Calculated properties

MACE-MPA-0 (machine-learned potential) run on MoCdLa2O6 (R-3), (0001) plane strained biaxially by -3% finished: energy relative to the unstrained cell = 20.77 meV/atom, mean in-plane stress, positive in tension = -7.700 GPa
DFT-r2SCAN run on Nb2HfBa3O9 (P4/mmm) finished: volume = 14.0 Å³ per atom
PET-OMat-S (machine-learned potential) run on WNb (Cmmm), at 12 GPa finished: lowest optical phonon at the zone centre (negative if imaginary) = 161.4 cm⁻¹
DFT-r2SCAN run on Ta3Nb2 (I4/mmm) finished: density = 13.41 g/cm³, mean distance to the nearest neighbour = 2.858 Å, lattice constant a = 3.305 Å, lattice constant c = 16.52 Å, mean distance from the Ta site to its 8 nearest neighbours = 2.866 Å
rev-vdW-DF2 run on galena (lead sulphide), uniaxial [001] strain of +2.4%, laterally clamped finished: mean electron mass = 0.15 electron masses [measured: PbS (Fm-3m): electron mass 0.16 m_e (300 K, n-type, 1-17e17 cm-3, apparent Faraday mass assuming spherical energy surfaces, Faraday rotation)]
HSE06@PBE run on AlB2P3 (Cmcm) finished: calculated band gap = 1.05 eV
DFT-r2SCAN run on ZnCd2Se3 (Imm2) finished: volume = 26.6 Å³ per atom
DFT-r2SCAN run on beta-CdAu, (110) plane strained biaxially by -0.5% finished: density of states within about 0.2 eV of the Fermi level = 0.234 states/eV per atom, mean Fermi velocity = 15.82 10⁵ m/s, energy relative to the unstrained cell = 0.683 meV/atom, mean in-plane stress, positive in tension = -0.926 GPa